Within rev-vdW-DF2, the band of the Hf-O stretch of O bonded to Hf and two Zn (mixed with the symmetric Zn-O stretch of O bonded to Hf and two Zn; one mode per cell) at the reacting site before the step O-HfCl3* + H2O → O-HfCl2(OH)* + HCl (earlier: HfCl4 binds at O-H and loses Cl as HCl) on amorphous InGaZnO₄ with 6.9 OH/nm² (A_cell = 1.2 nm²) (remark: one small patch, and a learned potential made the glass; other bonds also changed, which the equation doesn't show) is found to have an average length of the bonds undergoing the stretching vibration of 1.938 angstrom.